DFT results

With r²SCAN+D3(BJ)-ATM, we obtain for 1T-HfS2 (P-3m1) (+2% uniaxial strain along [1-100], other dimensions held) a lowest Γ-point phonon frequency excluding acoustic modes (imaginary reported as negative) of 149.7 cm-1, an average ε∞ of 7.200 and a polarization-averaged long-wavelength refractive index of 2.683. In experiments on unstrained HfS2 (CdI2 type, P-3m1), the electronic permittivity is 5.3 (in the basal plane, 298 K, infrared reflectance). In experiments on unstrained HfS2 (P-3m1), the refractive index is 2.49. Calculations on Al3AsBi2 (P3m1) with PET-OMat-S (machine-learned potential) yield a lowest Γ-point phonon frequency excluding acoustic modes (imaginary reported as negative) of 33.46 cm-1. With DFT-LDA, we obtain for Be12Pt (I4/mmm) (remark: doubtful) a lowest Γ-point phonon frequency excluding acoustic modes (imaginary reported as negative) of 140.8 cm-1. Calculations on As2Te2S (R3m) with PBE+D3(BJ) yield a lowest Γ-point phonon frequency excluding acoustic modes (imaginary reported as negative) of -49.04 cm-1. Calculations on Ba2YTaO6 (Fm-3m) (-2% strain applied along the [110] axis) with DFT (PBE) yield a lowest Γ-point phonon frequency excluding acoustic modes (imaginary reported as negative) of -97.91 cm-1, an average ε∞ of 4.612 and a polarization-averaged long-wavelength refractive index of 2.147. With GFN1-xTB (tight binding), we obtain for 3C-GaP (sheared by +4.5% between the [110] and [001] axes) a lowest Γ-point phonon frequency excluding acoustic modes (imaginary reported as negative) of 287.4 cm-1. Calculations on CaMg7Si4 (P-43m) with DFT (PBE) yield a lowest Γ-point phonon frequency excluding acoustic modes (imaginary reported as negative) of 126.8 cm-1. With PET-OMat-S (machine-learned potential), we obtain for CoNiPI (P3m1) a lowest Γ-point phonon frequency excluding acoustic modes (imaginary reported as negative) of 81.97 cm-1. Calculations on wurtzite CdS (sheared by +6.75% between the [11-20] and [0001] axes) with MACE-MPA-0+D3(BJ) (machine-learned potential) yield a lowest Γ-point phonon frequency excluding acoustic modes (imaginary reported as negative) of 34.05 cm-1. Calculations on CaAuAs (P63/mmc) (biaxial ε∥ = +2%, (10-10) plane) with DFT (PBEsol) yield a lowest Γ-point phonon frequency excluding acoustic modes (imaginary reported as negative) of -29.10 cm-1. Calculations on γ-TiCu (P4/nmm) with DFT (r2SCAN) yield a lowest Γ-point phonon frequency excluding acoustic modes (imaginary reported as negative) of 181.8 cm-1. Calculations on InAlN2 (P3m1) with DFT (PBEsol) yield a lowest Γ-point phonon frequency excluding acoustic modes (imaginary reported as negative) of 142.7 cm-1. With PET-OMAD-S (machine-learned potential), we obtain for In3Sn (Cmmm) (-1.5% biaxial strain in the (010) plane) (remark: doubtful: it relaxed to a cell whose proportions differ from the given one's by over 8%) a lowest Γ-point phonon frequency excluding acoustic modes (imaginary reported as negative) of -30.51 cm-1. With PET-OMat-S (machine-learned potential), we obtain for RhCu (Cmmm) a lowest Γ-point phonon frequency excluding acoustic modes (imaginary reported as negative) of -74.61 cm-1. With PET-MAD-S 1.6 (machine-learned potential), we obtain for WMo2N3 (P-3m1) a lowest Γ-point phonon frequency excluding acoustic modes (imaginary reported as negative) of 72.83 cm-1. With MACE-MPA-0+D3(BJ) (machine-learned potential), we obtain for Li2ClI (P4mm) a lowest Γ-point phonon frequency excluding acoustic modes (imaginary reported as negative) of 112.5 cm-1. Calculations on In2GaAlAs4 (P-4m2) with DFT (PBEsol) yield a lowest Γ-point phonon frequency excluding acoustic modes (imaginary reported as negative) of 48.85 cm-1. With GFN1-xTB (tight binding), we obtain for Al4P2AsSb (Pmm2) a lowest Γ-point phonon frequency excluding acoustic modes (imaginary reported as negative) of 37.92 cm-1. With vdW-DF2, we obtain for SrCuN (P63/mmc) a lowest Γ-point phonon frequency excluding acoustic modes (imaginary reported as negative) of 81.53 cm-1. Calculations on HfZrGeO6 (P3m1) with DFT (PBE) yield a lowest Γ-point phonon frequency excluding acoustic modes (imaginary reported as negative) of 36.28 cm-1, an average ε∞ of 6.138, a polarization-averaged long-wavelength refractive index of 2.478 and a refractive index difference ne − no of -0.061. With PET-OMAD-S+D3(BJ) (machine-learned potential), we obtain for Mg3Bi2S2Cl8 (C2/m) a lowest Γ-point phonon frequency excluding acoustic modes (imaginary reported as negative) of -46.56 cm-1. Calculations on SnGe2O6 (C2) with rigid-ion Morse (force field) yield a lowest Γ-point phonon frequency excluding acoustic modes (imaginary reported as negative) of 76.51 cm-1. With MACE-MPA-0 (machine-learned potential), we obtain for ZrTa (R-3m) a lowest Γ-point phonon frequency excluding acoustic modes (imaginary reported as negative) of -37.81 cm-1. With PET-OMat-S (machine-learned potential), we obtain for InGaAsBi (Pmm2) (at the lattice parameters of InGaAsSb) a lowest Γ-point phonon frequency excluding acoustic modes (imaginary reported as negative) of 27.53 cm-1.